DFT results

We ran GGA-PBEsol on Ba3SrO8 in Immm (remark: doubtful: the cell and its end members may not have kept one structure) and found that its ΔH_mix relative to BaO2 (I4/mmm) and SrO2 (I4/mmm) is 12.01 meV/atom.